Simulation summary

* Al(100) slab, initially bare, with O surface coverage of 6.3 atoms per square nanometre, 1.27 nm² supercell: r2SCAN+rVV10 (remark: a rebuilt layer, which a real surface needn't reach; from a provisional projection) mean ICOHP of the intact back bonds to Al before the modification (surface Al bonded to 1 O of the added atoms) -2.06 eV, mean ICOHP of the intact back bonds to Al after the modification (surface Al bonded to 1 O of the added atoms) -1.62 eV